Computed values

| Compound | System | Theory | Remark | mid-film ε⊥ (vs. bulk clamped to the film's in-plane lattice) [%] |
|---|---|---|---|---|
| TiN/ZnO/TiN stack in short circuit ((0001)-oriented wurtzite film, Ti-terminated (111) electrodes) | film with 8 cation planes, rocksalt TiN coherently strained to it, no domain walls | r2SCAN+rVV10 | not checked against measurements; an interface reacted | 0.2 |